First-principles data

amorphous In-Ga oxide (In:Ga = 3:1), In atom (with a share of the trapped electrons; neighbours O at 2.24, 2.25, 2.30 and 2.33 Å; nearest metal In at 3.01 Å; 1.65 Å from the defect) at an O vacancy (charge 0; the missing O was bonded to 3 In and 1 Ga; nearest metals In at 1.7 Å, In at 2.0 Å, Ga at 2.4 Å, In at 2.7 Å and In at 3.6 Å) | r²SCAN (remark: a learned potential made the glass) | sphere-projected s population difference for the same atom (defective minus defect-free): 0.18
V_Ga + H near the interface of Al₀.₂₅Ga₀.₇₅N strained to the in-plane lattice of GaN(0001), 4.2 Å into the Al0.25Ga0.75N from interface 1, the Ga face, (0001), of GaN against Al0.25Ga0.75N | HISS (remark: one site in one model; the same calculation in HSE06 missed its lab check) | defect transition level (0/-1) above EV of GaN: 1.71 eV | defect transition level (-1/-2) above EV of GaN: 2.16 eV
the first intermediate in the aqueous cleavage of the Si-O bond of Si(OH)2F-OSi(OH)3 (a cluster model of SiO2) by acid hydrolysis with H3O⁺, 6 further explicit waters, etchant at 1 mol/L, associative path; at this point: adduct | B3LYP-D4/C-PCM | interatomic distance r(Si-O) for the bond to the departing group: 1.708 angstrom
monoclinic HfO₂ in P2₁/c, Oᵢ-Zr_{Hf} complex, charge -1, spin 1/2, about C1 symmetry, nucleus: Zr with 8 O at 2.06 to 2.38 Å, part of the defect, 2.35 Å from the atom with the most spin | HSE06 (remark: this charge is never the stable one; the isotropic part lacks core polarization) | ⁹¹Zr dipolar hyperfine term T (A∥ = a_iso + 2T): -0.43 MHz
Al1 N1, Ta_{Al} defect, charge 0, spin 1, about C3v symmetry, nucleus: N with 4 Al at 1.92 to 1.97 Å and 1 Ta at 2.65 Å, 2.65 Å from the atom with the most spin | HSE06 | spin-up minus spin-down p occupation in the atom's PAW sphere: 0.002 electrons
reaction Ti(N(CH3)2)3(Cp)* → Ti(CH3NCH2)(N(CH3)2)2(Cp)* + H* on Si-terminated C49-TiSi2(021) (axes a < c < b) | r2SCAN+rVV10//rev-vdW-DF2 (remark: this method puts whole depositions too far uphill) | surface reaction energy ΔE, each adsorbate in its own cell: -0.43 eV
In-Ga-Zn oxide (amorphous, 3:2:1 metal atomic ratio), O atom (bonded to 3 In, 1 Ga and 1 Zn at 1.92 to 2.51 Å), quenched structure 5, no defects | r2SCAN with semicore states (remark: such values missed their lab check; a learned potential made the glass) | C_Q(¹⁷O): 3.09 MHz
polar orthorhombic (Pca21) HfO2 with In on 6.25% of the cation sites and compensating vacancies on 1.56% of the O sites, (111) film at -2% biaxial strain, one quasi-random Hf30In2O63 cell, uniform polarization reversal with the polar and spacer layers swapping roles | r2SCAN+rVV10 (remark: not checked against measurements) | energy barrier for polarization reversal: 51.4 meV per formula unit | total energy change on polarization reversal with the dopant configuration frozen: 13.3 meV per formula unit | ferroelectric polarization Ps along c, half of the total reversal 2P_s: 53.0 μC cm⁻² | Ps (⊥ film plane): 31.7 μC cm⁻²